First-principles data

formula; space group; theory; density of states N(E) averaged over approximately EF ± 0.4 eV [states/eV per atom]
L12 PdCu3; Pm-3m; AM05; 0.393